Computed values

* Ce2Si7 (space group Cmmm): r²SCAN D(E_F) 0.76 per eV per atom